{"compound": "B33 HfPt", "space_group": "Cmcm", "method": "HSE", "density of states within about 0.2 eV of the Fermi level [states/eV per atom]": 0.391, "mean Fermi velocity [10⁵ m/s]": 4.881}